Calculated properties

* BeGa2O4 (Pnma): r²SCAN+U heat of formation -2.42 eV atom⁻¹
* Zn2Mo3O8 (P63mc, hexagonal): r²SCAN+U calculated band gap Eg 2.40 eV [measured: band gap = 1.9 eV]
* InAsS3 (Cmc21, orthorhombic): HSEsol calculated smallest direct gap 2.13 eV, calculated energy gap including spin-orbit interaction 1.44 eV, density 4.34 g cm⁻³, E_hull (compound itself excluded from the hull) 45 meV atom⁻¹
* AgZn3InS5 (P1, triclinic): r²SCAN K0 70 GPa
* MgZn2S3 (Cmc21, orthorhombic): r²SCAN lattice contribution to the thermal conductivity along a at 300 K (Boltzmann transport, r2SCAN functional) 14.41 W/mK, b-axis κl at T = 300 K obtained by solving the BTE with the r²SCAN functional 15.50 W/mK, lattice contribution to the c-axis thermal conductivity at 300 K from Boltzmann transport theory at the r2SCAN level 16.84 W/mK, Λ50 at 300 K (phonon BTE, r2SCAN) 281.2 nm, isotopically pure average lattice thermal conductivity at 300 K (r2SCAN, BTE) 16.05 W/mK, 4ph scattering rate Γ_4ph normalised by the total rate for heat-carrying modes at 300 K (BTE with r2SCAN force constants) 10.0 %
* LiIn4AlSe8 (P-42m, tetragonal): r²SCAN+rVV10 K0 32 GPa
* Zr4Al2S (C2/m, monoclinic): r²SCAN phonon-limited resistivity at 300 K along the most conductive direction (r2SCAN, with any spin-orbit correction) 27.97 μΩ-cm
* Y4Ga3Sn (Imm2, orthorhombic): r²SCAN (remark: the magnetic order is undecided) magnetization M 0.02 Bohr magnetons per atom